Simulation summary

1. C$_{49}$-TiSi$_2$ on GaN(000$\bar{1}$): r²SCAN with HSE06 band edges (remark: this method failed its lab check) n-type SBH 0.67 eV, p-type SBH 2.48 eV